| compound | case | functional | remark | result |
|---|---|---|---|---|
| tetragonal P42/nmc HfO2 with Mg substituting 3.12% of the cation sites and charge-compensating vacancies on 1.56% of the O sites | in-plane cell vectors of the polar phase's (111) plane scaled by +2% biaxial strain, own orientation of lowest energy, one special quasi-random Hf31MgO63 cell | DFT-LDA | not checked against measurements; the tetragonal cell is distorted, and is tetragonal only on average | calculated band gap (counting any defect levels) 4.07 eV |
| non-polar orthorhombic (Pbcn) HfO2 with Y on 6.25% of the cation sites, compensating vacancies on 1.56% of the O sites and uncompensated vacancies on 3.12% of the O sites | fully relaxed, single Hf30Y2O61 SQS | HSE06 on r2SCAN+rVV10 geometries | not checked against measurements; an electronic state is unsure | calculated band gap (counting any defect levels) 1.44 eV |
| hexagonal AlN (layered, sheets fixed flat) with an average B cation-site occupancy of 25% and the dopants limited to every second layer perpendicular to c | fully relaxed Al36B12N48 supercell | r2SCAN+rVV10 | the same calculation in HSE06 missed its lab check | calculated band gap (counting any defect levels) 3.55 eV |
| a (001) superlattice of anatase TiO2 and GeO2 | 1 and 1 cation planes in turn, stress-free, space group I-4m2 | HSE06 on r2SCAN+rVV10 geometries | not checked against measurements | calculated band gap 4.06 eV |
| antipolar orthorhombic (Pbca) Hf0.5Zr0.5O2 with Y on 6.25% of the cation sites and compensating vacancies on 1.56% of the O sites | clamped to the polar phase's (111) plane at +3% biaxial strain, in its own lowest orientation, one quasi-random Hf15Zr15Y2O63 cell | DFT (r2SCAN) | not checked against measurements | calculated band gap (counting any defect levels) 4.32 eV |
| P42/nmc HfO2 containing 3.12% uncompensated V_O per O site | coherent with the polar phase's (001) plane at 0% biaxial strain, in its own energetically preferred orientation, Hf32O62 simulation cell | HSE06 on r2SCAN+rVV10 geometries | not checked against measurements | calculated band gap (counting any defect levels) 2.22 eV |
| parallel heterobilayer of SnSe2 on HfSe2 with AbC BcA stacking | anion positions in capital letters, lowest plane first, strained to remove the lattice mismatch | HSE06 on r2SCAN+rVV10 geometries | not checked against measurements | calculated band gap 1.16 eV |
| polar orthorhombic ZrO2 (space group 29) with a cation-site Ti fraction of 3.12% | zero stress, single Zr31TiO64 SQS, lowest-energy unconstrained switching path found, 32 f.u. reversed | HSE06 on r2SCAN+rVV10 geometries | - | calculated band gap (at the transition state) 5.02 eV |
| a bilayer of WSSe (Se-W-S from the bottom) on MoSe2 in AbA CbC stacking | sites lettered from the bottom, anions in capitals, strained to a common lattice | rev-vdW-DF2 | not checked against measurements | calculated band gap 1.21 eV |
| monoclinic (P21/c) Hf0.5Zr0.5O2 with Ca on 3.12% of the cation sites and compensating vacancies on 1.56% of the O sites | clamped to the polar phase's (111) plane at +1% biaxial strain, in its own lowest orientation, one quasi-random Zr16Hf15CaO63 cell | HSE06 on r2SCAN+rVV10 geometries | not checked against measurements | calculated band gap (counting any defect levels) 5.12 eV |
| Mg-doped wurtzite GaN with 12.5% cation substitution and compensating N vacancies on 4.17% of N sites | fully relaxed, single Ga42Mg6N46 SQS | hybrid DFT (HSE06) | this method missed its lab check | calculated band gap (counting any defect levels) 1.62 eV |
| wurtzite ZnS, 180° domain wall, (11-20) wall plane | (11-20) armchair IDB, ε_xx = ε_yy = -4% with z ∥ c | r2SCAN+rVV10 | not checked against measurements; small changes of the gap are unreliable | calculated band gap (of a single domain, on the supercell's k-mesh) 2.67 eV; calculated band gap (with the walls, on the supercell's k-mesh) 2.76 eV; valence band edge relative to the single-domain value 0.01 eV; CBM shift with respect to the single domain 0.09 eV |
| Ca-doped polar orthorhombic HfO2 (Pca2₁) with Ca on 3.12% of cation sites and charge-compensating vacancies on 1.56% of O sites | (111) layer biaxially strained by -2%, one Hf31CaO63 quasirandom cell, no configurational averaging | HSE06 on r2SCAN+rVV10 geometries | not checked against measurements | calculated band gap (counting any defect levels) 5.26 eV |
| AlN (wurtzite), B content 8.33% and Gd content 8.33% of cation sites | fully relaxed, single Al40B4Gd4N48 SQS | DFT (r2SCAN) | the same calculation in HSE06 missed its lab check; 4f levels left out | calculated band gap (counting any defect levels) 3.84 eV |
| tetragonal (P42/nmc) ZrO2 with Sn on 3.12% of the cation sites and uncompensated vacancies on 3.12% of the O sites | stress-free, one quasi-random Zr31SnO62 cell | DFT (PBEsol) | not checked against measurements | calculated band gap (counting any defect levels) 1.45 eV |
| 8-formula-unit cell of α-PbO2-phase TiO2 containing 2 Sc and 2 Ta in place of Ti atoms | lowest-energy configuration in the search, zero-stress geometry, symmetry P-1 | HSE06 on r2SCAN+rVV10 geometries | not checked against measurements; the α-PbO2-type cell's phonons weren't tested | calculated band gap 4.64 eV |
| zinc and titanium co-doped zinc blende AlN, 8.33 at.% Zn and 8.33 at.% Ti on the cation sublattice | fully relaxed, single Al40Zn4Ti4N48 SQS | DFT (PBEsol) | the same calculation in HSE06 missed its lab check | calculated band gap (counting any defect levels) 1.61 eV |
| monoclinic Hf0.5Zr0.5O2 of space group P21/c doped with Y (6.25% of cation sites) and Sc (6.25% of cation sites), compensated by vacancies on 3.12% of O sites | fully relaxed, single Hf14Zr14Y2Sc2O62 SQS | HSE06 on r2SCAN+rVV10 geometries | not checked against measurements | calculated band gap (counting any defect levels) 5.21 eV |
| rhombohedral perovskite AlBiO3 | - | DD-PBE0 on r2SCAN+rVV10 geometries | - | calculated band gap 4.12 eV |
| rutile TiO2 with 2 Y for Ti and 1 O vacancy in 24 formula units | lowest arrangement found, stress-free, space group P1 | DD-PBE0 on r2SCAN+rVV10 geometries | not checked against measurements; the rutile cell can't hold a distortion that may lower it | calculated band gap 3.49 eV |
| Ge-doped t-Hf0.5Zr0.5O2 (P42/nmc, 6.25% Ge on cation sites) | in-plane cell vectors of the polar phase's (001) plane scaled by -2% biaxial strain, own orientation of lowest energy, one special quasi-random Hf15Zr15Ge2O64 cell | DFT-LDA | not checked against measurements | calculated band gap (counting any defect levels) 4.09 eV |
| wurtzite Ga0.75Sc0.25N with 2.08% Lu on the cation sublattice | fully relaxed, single Ga35Sc12LuN48 SQS | hybrid DFT (HSE06) | this method missed its lab check | calculated band gap (counting any defect levels) 3.60 eV |
| AlN (wurtzite), Mg content 8.33% and Ti content 8.33% of cation sites | (0001) layer biaxially strained by +1%, one Al40Mg4Ti4N48 quasirandom cell, no configurational averaging | HSE06 on r2SCAN+rVV10 geometries | this method missed its lab check | calculated band gap (counting any defect levels) 3.15 eV |
| anatase TiO2 supercell of 8 formula units with 1 Ca and 2 Ta substituting for Ti | energetically preferred among sampled configurations, mechanically free, P1 structure | DD-PBE0 on r2SCAN+rVV10 geometries | not checked against measurements | calculated band gap 3.74 eV |